Hf2PtAl2 (P4/mbm), Zn_Al, 1 in every 16 substituted by r2SCAN => substitutional energy 0.7 eV
Pt2CuAl (P4/mmm), Si_Al, 1 in every 8 substituted by PET-OMAD-S (machine-learned potential) => substitutional energy 1.0 eV
SrAgSi (P63/mmc), Ca_Sr, 1 in every 8 substituted by r2SCAN => substitutional energy 0.1 eV
La2ZrO5 (Cmcm), Ca_La, 1 in every 8 substituted by PBEsol => substitutional energy 3.5 eV
pyrochlore-type indium disilicate, Hg_In, 1 in every 8 substituted by MACE-MPA-0 (machine-learned potential) => substitutional energy 3.9 eV
TaGe2 (tantalum digermanide) (P3212), Zn_Ge, 1 in every 18 substituted by PBEsol => substitutional energy 0.2 eV
L12 FePt3 (Pm-3m), Mo_Pt, 1 in every 24 substituted by r2SCAN-L (remark: not the ground state; doubtful: it includes the strain energy of another functional's geometry) => substitutional energy -0.1 eV
Pd2NiTe4 (C2/m), Mn_Pd, 1 in every 8 substituted by PBEsol => substitutional energy 0.7 eV
A15 V3Pd, Pt_V, 1 in every 24 substituted by SCAN+rVV10 (remark: doubtful: it includes the strain energy of another functional's geometry) => substitutional energy -1.2 eV
TaMoS3Te (Pm), N substituting for S (site 1 of 6), 1 in 12 by HSE06+D3(BJ) => substitutional energy 2.6 eV
Mn4Al13Si4 (I-4m2), Fe_Mn, 1 in every 8 substituted by PBEsol => substitutional energy 0.0 eV
MoNi3 (P63/mmc), Re_Mo, 1 in every 6 substituted by HSE06 => substitutional energy 0.6 eV
CsRbZn2P2 (P-3m1), K_Cs, 1 in every 4 substituted by r2SCAN => substitutional energy 0.1 eV
CaYIr4 (F-43m), Lu substituting for Y, 1 in 4 by r2SCAN+SOC => substitutional energy 0.0 eV
CaY2ZrP4 (P2/m), Nb_Zr, 1 in every 4 substituted by PBEsol => substitutional energy 1.5 eV
Pd3Pb2Se2 (R-3m), Sb substituting for Pb (6-fold site), 1 in 8 by r2SCAN+SOC => substitutional energy 0.5 eV